According to r²SCAN-D4//ωB97X-D3(BJ), the gas-phase ligand-exchange reaction Ga(CH₃)₃ + SiCl(CH₃)₃ → Ga(CH₃)₂Cl + Si(CH₃)₄ (remark: not checked against measurements) has a ΔH‡ (298 K, singlet path, vs. separated reactants) of 119.3 kJ/mol.